First-principles data

1. Ba1 Bi2 Rb4 (#160): r2SCAN formation energy -0.61 eV/atom
2. CsNbMoO6 (P41): r2SCAN formation energy -2.52 eV/atom
3. Br1 I1 Te1 (#11): optB86b-vdW formation energy -0.16 eV/atom
4. O5 Te1 W1 (#4): r2SCAN+rVV10 formation energy -1.79 eV/atom
5. Pb1 Pd1 Po1 (#198): r2SCAN+rVV10 formation energy -0.27 eV/atom
6. Hg1 Th1 (#221): r2SCAN+rVV10 formation energy -0.25 eV/atom
7. C3 Sc1 Tb1 W2 (#8): r2SCAN formation energy -0.43 eV/atom
8. C1 Ca2 Ga1 Ni2 (#71): r2SCAN formation energy -0.37 eV/atom
9. Au3 Ga5 Na1 (#5): r2SCAN formation energy -0.17 eV/atom
10. As1 Hf1 I1 (#11), no spin: r2SCAN+D4 formation energy -0.83 eV/atom
11. Al1 Au2 Zr1 (#225): r2SCAN formation energy -0.58 eV/atom
12. ZrGeTe4 (Cmc21): rev-vdW-DF2 formation energy -0.52 eV/atom
13. MgCu2ZnGe2 (P4/nmm): r2SCAN formation energy -0.09 eV/atom
14. Cu1 Lu1 Se1 Te1 (#156): r2SCAN formation energy -1.16 eV/atom
15. Ir1 Li1 Zn2 (#225): r2SCAN formation energy -0.37 eV/atom
16. LiSrP (P63/mmc): r2SCAN+rVV10 formation energy -1.16 eV/atom